Calculated properties

1. tetragonal Cr2Fe5 (#139): r2SCAN-L net magnetization 1.57 Bohr magnetons per atom
2. monoclinic ZrNbIr10 (#12): r2SCAN meta-GGA electronic density of states near the Fermi level (within about 0.4 eV) 0.718 states/eV per atom, Hill shear modulus 193.5 GPa, E_Hill 484.2 GPa, ΔH_mix relative to NbIr5 (Cmmm) and ZrIr5 (Cmmm) 2.303 meV per atom, Poisson's ratio ν_H in the Hill approximation 0.252, longitudinal wave speed c_L in a polycrystal 5.455 km/s
3. Sr4Cu4Bi3Sb (Imm2): r2SCAN meta-GGA Hill shear modulus 33.11 GPa, E_Hill 80.81 GPa, ΔH_mix relative to SrCuBi (P63/mmc) and SrCuSb (P63/mmc) 1.518 meV per atom, Poisson's ratio ν_H in the Hill approximation 0.220, longitudinal wave speed c_L in a polycrystal 3.667 km/s, transverse acoustic velocity v_T in polycrystalline form 2.196 km/s
4. cubic Mg6Bi2N (#225), (111)-oriented surface, 15.6 Å thick: r2SCAN meta-GGA mean distance to the closest neighbouring atom 2.405 angstrom, film thickness (nucleus to nucleus) 13.27 angstrom, closest atom–atom distance 2.174 angstrom